Computed values

Q: What does HSE12s give for ZnPt3CaSr (space group R3m)?
A: The calculated band gap is 0.0 eV.